Calculated properties

When the reaction [C5H14NSi]* + MoO2Cl2 → Cl* + [C5H14NSi]MoO2Cl* at a full inhibitor layer of (dimethylamino)trimethylsilane (bound by SiMe3(NMe2) → SiC5H14N* + ½ H2; 2.0 per nm²) on clean cobalt (0001) surface (1.47 nm² surface unit cell, gas-phase pressure of 10 Pa) is calculated with transition-state theory on optB88-vdW//r²SCAN+rVV10 (remark: not checked against measurements; an upper limit; other bonds change too; with estimated vibrations), the log10 of the net rate per site in s⁻¹, ignoring competing reactions (250 °C) is 4.2, the log10 of the net rate per site in s⁻¹, ignoring competing reactions (400 °C) is 4.2 and the log10 of the net rate per site in s⁻¹, ignoring competing reactions (550 °C) is 4.1.